We ran HSE06 ΔSCF on r2SCAN geometries on H at an interstitial site adjacent to Nb substituting for Mo in molybdenite (MoS2) in P63/mmc, hexagonal (2H polytype, at the measured lattice, charge 0, atom: Nb with 6 S at 2.42 to 2.46 Å, part of the defect) (remark: such values missed their lab check, which had only other elements) and found that its ΔEB(Nb 3d) relative to Nb_Mo (q = -1) is 0.50 eV.

We ran r2SCAN ΔSCF on F at an interstitial site adjacent to Nb substituting for Zr in baddeleyite (ZrO2) (charge 0, atom: Nb with 7 O at 1.92 to 2.30 Å, part of the defect) (remark: such values missed their lab check, which had only other elements) and found that its ΔEB(Nb 3d) relative to Nb_Zr (q = +1) is -0.29 eV, its initial-state component of the Nb 3d XPS chemical shift, referenced to niobium substituting for zirconium in the +1 charge state is -0.31 eV and its Nb 3d XPS shift due to final-state effects (referenced to niobium substituting for zirconium in the +1 charge state) is 0.02 eV.